TlSrO₂Cl (space group No. 12) | r2SCAN | O p character of the valence band edge: 90 %
Bi₂O₂S (space group No. 58) | r2SCAN | O p character of the valence band edge: 18 %
Ba₃Cd₂O₃S₂ (space group No. 160) | r2SCAN | O p character of the valence band edge: 77 %
Sc2O2S (space group P63/mmc) | r2SCAN+rVV10 | O p character of the valence band edge: 8 %
Ba4Hg5O8I2 (space group C2/m) | r2SCAN | O p character of the valence band edge: 81 %
CsNiO₂ (space group No. 122) | r2SCAN | O p character of the valence band edge: 51 %
FeVO₄-II | r2SCAN | O p character of the valence band edge: 67 %
NaFeO₃ (space group No. 148) | r2SCAN | O p character of the valence band edge: 86 %